Compound; System; Method; Remark; Result
gaseous SnMe3(CH2SiMe3); -; PBE0-D3(BJ); -; "shortest Sn-C distance (centre to ligand) 2.151 Å; longest Sn-C distance (centre to ligand) 2.155 Å; intrinsic atomic orbital charge on the central Sn 1.18 e; Bader charge on the central Sn 1.61 e"
gaseous SnMe3(acac); name: (acetylacetonato)trimethyltin; ωB97X-D3(BJ); -; "shortest Sn-C distance (center to ligand) 2.123 Å; longest Sn-C distance (center to ligand) 2.145 Å; shortest Sn-O distance (center to ligand) 2.079 Å; longest Sn-O distance (center to ligand) 2.425 Å; smallest C-Sn-C angle 107 degrees; largest C-Sn-C angle 124 degrees"
gaseous SnMe3(dmae)⁻; doublet, anion of: (2-dimethylaminoethoxo)trimethyltin; ωB97X-D3(BJ); the ion is at best metastable; "shortest Sn-C distance (center to ligand) 2.173 Å; longest Sn-C distance (center to ligand) 2.278 Å; Sn-O distance 2.173 Å; Sn-N distance 5.598 Å; smallest C-Sn-C angle 96 degrees; largest C-Sn-C angle 103 degrees"
gaseous SnMe3Ph⁺; doublet, cation of: trimethyl(phenyl)tin; ωB97X-D3(BJ); -; "shortest Sn-C distance (center to ligand) 2.109 Å; longest Sn-C distance (center to ligand) 2.294 Å; smallest C-Sn-C angle 100 degrees; largest C-Sn-C angle 117 degrees"
gaseous SnMe3(OH)⁺; doublet, cation of: hydroxotrimethyltin; ωB97X-D3(BJ); -; "shortest Sn-C distance (center to ligand) 2.099 Å; longest Sn-C distance (center to ligand) 2.491 Å; Sn-O distance 1.925 Å; smallest C-Sn-C angle 97 degrees; largest C-Sn-C angle 133 degrees; smallest C-Sn-O angle 93 degrees"
gaseous SnMe3(tBu)⁺; doublet, cation of: (tert-butyl)trimethyltin; ωB97X-D3(BJ); -; "shortest Sn-C distance (center to ligand) 2.109 Å; longest Sn-C distance (center to ligand) 2.493 Å; smallest C-Sn-C angle 100 degrees; largest C-Sn-C angle 117 degrees"
gaseous SnCp; name: (cyclopentadienyl)tin; ωB97X-D3(BJ); -; "shortest Sn-C distance (center to ligand) 2.383 Å; longest Sn-C distance (center to ligand) 2.991 Å"
gaseous SnCpCl3⁻; doublet, anion of: trichloro(cyclopentadienyl)tin; ωB97X-D3(BJ); -; "shortest Sn-C distance (center to ligand) 2.415 Å; longest Sn-C distance (center to ligand) 3.602 Å; shortest Sn-Cl distance (center to ligand) 2.410 Å; longest Sn-Cl distance (center to ligand) 2.483 Å; Cl-Sn-Cl angle 98 degrees; smallest Cl-Sn-Cp angle 109 degrees"
gaseous Sn(allyl)2; name: bis(allyl)tin; ωB97X-D3(BJ); -; "shortest Sn-C distance (center to ligand) 2.222 Å; longest Sn-C distance (center to ligand) 4.108 Å; allyl-Sn-allyl angle 79 degrees"
gaseous SnMe3F⁺; doublet, cation of: fluorotrimethyltin; ωB97X-D3(BJ); -; "shortest Sn-C distance (center to ligand) 2.092 Å; longest Sn-C distance (center to ligand) 2.481 Å; Sn-F distance 1.898 Å; smallest C-Sn-C angle 99 degrees; largest C-Sn-C angle 138 degrees; smallest C-Sn-F angle 90 degrees"